Calculations on ScOCl (Pmmn) with r2SCAN+rVV10 yield a volume of 18.4 Å³/atom.

With PBE, we obtain for AgBi$_{3}$Te$_{2}$S$_{3}$ (P3m1) a volume of 28.7 Å³/atom.

Calculations on SrLa2Pt2 (P4/mbm) with PBE yield a magnetic moment of 0.00 μB/atom.

Calculations on LiSc2Be3Si3 (P63/mcm) with r²SCAN yield a volume of 14.5 Å³/atom.

Calculations on KCO$_{2}$F (P-42$_{1}$m) with r²SCAN yield a volume of 14.1 Å³/atom.

With r²SCAN, we obtain for half-Heusler LuPtBi (F-43m) a density of 13.25 g/cm³, an energy above competing phases of -172 meV/atom, a cohesive energy of 5.19 eV/atom and a states at Fermi level of 0.03 per eV per atom.

Calculations on Ni$_{2}$FeOF$_{5}$ (Pca2$_{1}$) with r2SCAN+U yield a formation energy of -2.24 eV/atom.

With r2SCAN+U, we obtain for RbKV2F6 (P63/mmc) a formation energy of -3.03 eV/atom.

With r²SCAN, we obtain for TlSr$_{2}$NiO$_{5}$ (P4/mmm) a density of 7.16 g/cm³, an energy above competing phases of 45 meV/atom, a cohesive energy of 4.62 eV/atom and a states at Fermi level of 0.31 per eV per atom.

With r²SCAN, we obtain for Mo$_{2}$Ni$_{3}$Si (R-3m) a bulk modulus of 267 GPa.

Calculations on CaBeC (Pnma) with r²SCAN yield a formation energy of -0.17 eV/atom.

Calculations on Rb$_{2}$Co$_{2}$O$_{5}$ (C2/m) with r2SCAN+U yield a formation energy of -1.22 eV/atom.

With r²SCAN, we obtain for Ca$_{2}$Fe$_{3}$O$_{8}$ (C2/m) a formation energy of -2.02 eV/atom.

Calculations on rhombohedral BiAlO3 (R3c) with r2SCAN+U yield a volume of 11.1 Å³/atom.

Calculations on Na$_{2}$SiB$_{3}$ (R-3m) with PBE yield a magnetic moment of 0.00 μB/atom.

Calculations on ScFe6Co6 (Immm) with r²SCAN yield a largest atomic moment of 2.92 μB, a magnetisation of 1.92 T, a size of the spin polarisation at Fermi level of 58 % and a lead of parallel spins over the best other order of 197 meV per magnetic atom.

With r²SCAN, we obtain for SrMg2Hf3N6 (P-3m1) a magnetic moment of 0.00 μB/atom.

Calculations on NH4WCl4 (C2) with r2SCAN+rVV10 yield a density of 3.67 g/cm³, an energy above competing phases of 20 meV/atom and a cohesive energy of 3.60 eV/atom.

Calculations on Ta4Nb2Si3 (I4/mcm) with PBE yield a formation energy of -0.57 eV/atom.

With r²SCAN, we obtain for RbK2Au7 (Cmmm) a volume of 27.0 Å³/atom.

Calculations on Co$_{2}$FeO$_{4}$ (Fd-3m) with r²SCAN yield a volume of 9.9 Å³/atom.

Calculations on Ag$_{3}$Mo$_{2}$F$_{20}$ (P4/m) with r2SCAN+U yield a density of 2.62 g/cm³.

With r²SCAN, we obtain for LiTiReAs (F-43m) a density of 9.35 g/cm³, a cohesive energy of 4.31 eV/atom and a states at Fermi level of 0.90 per eV per atom.

Calculations on MgPtH$_{6}$ (R-3) with r²SCAN yield a Bader charge of H of -0.32 e.